Simulation summary

Formula	Space group	Case	Functional	Remark	Result
indium aluminum nitride InAl3N4	P3m1, no. 156	-	HSE06@PBE	-	calculated band gap 2.57 eV
NiPt intermetallic	R-3m, no. 166	(11-20) face, t_film = 5.4 Å	revPBE	-	work function Φ 4.51 eV
CrFe2 intermetallic	Fmmm, no. 69	(001) face, t_film = 17.8 Å	DFT-PBEsol	not the ground state	surface energy γ 2.93 J/m^2
Ba4F4BrClI2	I4mm	-	DFT-PBEsol	-	polycrystalline transverse sound velocity 1.712 km s⁻¹; Debye temperature from elastic constants 190.9 K
cobalt nickel silicide Co2NiSi6	P-3m1, no. 164	(11-20) face, t_film = 3.8 Å	DFT (LDA)	-	work function Φ 4.75 eV
willemite-II Si3N4	I-43d, no. 220	point defect O(i)×, 28-site supercell	DFT-PBEsol	-	largest displacement magnitude among host-lattice atoms 0.513 Å
SiCO4	P1, no. 1	-	DFT-PBE	-	electron effective mass m* 1.52 m_e
Fe2Co intermetallic	Fmmm, no. 69	(010) face, t_film = 6.0 Å	DFT-PBEsol	-	surface energy γ 2.75 J/m^2